Calculated properties

formula & system & method & remark & result \\
\hline
gaseous InMe2(OH) & name: hydroxodimethylindium & binary-encounter-Bethe (BEB) theory on Hartree-Fock orbitals with an ωB97M-V threshold & this method missed its lab check & peak total electron-impact ionization cross section 11.6 Å² \\
bare InP(110) & band of the symmetric Mo-O stretch of O bonded to In and Mo (one mode per cell) at the reacting site after the step MoO2Cl2 → MoO2Cl* + Cl*, 1.5 nm² cell & rev-vdW-DF2 & the product may have lower forms & mean length of the stretching bonds 1.734 Å \\
(10$\bar{1}$0) face of AlN with one F adsorbed on each topmost Al site and one H on each topmost N site & etch step *Al + *NH + HF(g) + NH3(g) → *Al-F + *NH-H + NH3(g) (HF splitting its H-F bond over Al and NH, with NH3 as the proton's relay), lateral cell size: 0.93 nm² & HSE06-D3(BJ)//r2SCAN+rVV10 & - & calculated gap of the thin slab with its surface states (before the step) 6.05 eV; highest occupied level of the slab (before the step, relative to vacuum) -9.18 eV; lowest unoccupied level of the slab (before the step, relative to vacuum) -3.14 eV \\
monoclinic hafnium(IV) oxide & Ti-on-Hf substitution adjacent to an interstitial N atom, net magnetization 1 μB (q = -2), 0 μB (q = -3), metastable geometry for q = -2 & HISS & one charge is never the lowest (negative U); the same atoms are lower as another defect; the host also self-traps holes; such values missed their lab check & vertical emission energy if radiative (hole capture at charge -3) 1.48 eV; vertical photoionization energy (hole release from charge -2) 5.23 eV \\